Computed values

## Gd2Ti2O7 [Fd-3m], temperature: 300
Boltzmann equation in r²SCAN results
mean width of the phonons, as a share of their frequency, at 300 K by the Boltzmann equation in r2SCAN: 18.70 %